First-principles data

MgAlGaHfO₆ (No. 146) | DFT-HSE06 (remark: doubtful) | direction-averaged hole mass mh (harmonic mean) 2.279 m₀
NiRuAl₃ (No. 63) | r2SCAN+rVV10 | mean atomic volume 13.0 Å³/atom
Hf₂Ge (No. 140), +3% [110] uniaxial strain | MACE-MPA-0 (machine-learned potential) | mean atomic volume 19.6 Å³/atom
YTiGe (No. 129) | DFT-PBEsol | calculated energy band gap 0.00 eV
Mn₂CoInN (No. 123), under biaxial strain of +2% in the (001) plane | sX-LDA | calculated energy band gap 0.00 eV
InNi₄ (No. 71), without spin polarization | BLYP | electronic density of states near the Fermi level (within about 0.4 eV) 1.528 states/eV per atom
ZrCo₅ (No. 216) | PET-OMat-S (machine-learned potential) (remark: without LO-TO splitting) | highest-frequency Γ mode without LO–TO splitting 343 cm^-1
rutile copper difluoride (No. 136) | DFT-PBEsol (remark: not the ground state) | calculated energy band gap 0.00 eV
CaAu₂GeS₂Se₂ (No. 5), under biaxial strain of -2.4% in the (100) plane | HSE06+D3 | calculated energy band gap 2.02 eV
Pu₄BiAs₃ (No. 221) | rVV10 | magnetic moment per atom 2.50 Bohr magnetons per atom
EuMgAl3 (I-4m2) | DFT-r2SCAN (remark: without LO-TO splitting) | highest-frequency Γ mode without LO–TO splitting 382 cm^-1
Nb8Ni3Ru (C2/m) | HISS+SOC (remark: doubtful: it relaxed to a cell whose proportions differ from the given one's by over 8%) | mean atomic volume 15.5 Å³/atom
Ga3AlPAs3 (Pmm2), +1.5% uniaxial strain along [100] | DFT-PBEsol | mean atomic volume 22.2 Å³/atom
Ag₂WBr₆ (No. 148), under biaxial strain of -0.75% in the (0001) plane | r2SCAN+rVV10 | a-axis length 6.853 Å | unit cell dimension c 17.55 Å | density 6.133 g/cm3 | average nearest-neighbor distance 2.564 Å | shortest Br nearest-neighbour distance 2.519 Å | (0001) out-of-plane strain 0.492 %
BaIn₂ (No. 191) | SevenNet-l3i5 (machine-learned potential) | isotropic shear modulus μ (Hill approximation) 7.01 GPa | E_Hill 18.74 GPa | C11 48.75 GPa | C12 25.47 GPa | C13 24.10 GPa | C33 17.17 GPa
Sc₂CuC₂ (No. 12) | DFT-PBEsol | heat of formation -0.17 eV atom⁻¹